* Mg₃Se₂S [Cc], bromine incorporated on the selenium sublattice (Br_Se), site 4a at 0.38 0.08 0.13: r2SCAN+rVV10 with HSE06 band edges (+1/0) level relative to the valence band maximum 3.77 eV, donor ionization energy (+1/0) 0.08 eV
* MgZnO₂ [P3m1], aluminum incorporated on the magnesium sublattice (Al_Mg): DFT-HSE06 (+1/0) level relative to the valence band maximum 3.46 eV, donor ionization energy (+1/0) 0.08 eV
* W₂SeS₃ [Pm], nitrogen incorporated on the sulfur sublattice (N_S), site 1b at 0.33 0.5 0.24: r2SCAN+rVV10 with HSE06 band edges acceptor ionization energy (0/−1) 0.09 eV, (0/−1) level's depth below the conduction band minimum 1.44 eV
* chalcopyrite MgSnP₂, tin-on-phosphorus antisite defect (Sn_P): DFT-HSE06 (+3/+1) level relative to the valence band maximum 0.00 eV, (+3/+1) level's depth below the conduction band minimum 2.09 eV, (+1/0) level relative to the valence band maximum 0.48 eV, donor ionization energy (+1/0) 1.62 eV, acceptor ionization energy (0/−1) 1.29 eV, (0/−1) level's depth below the conduction band minimum 0.81 eV